{"compound": "ZrAlB4", "space_group": "Pmmm", "system": "1 + 1 superlattice", "method": "DFT-HSE06", "heat of formation [eV per atom]": -0.50}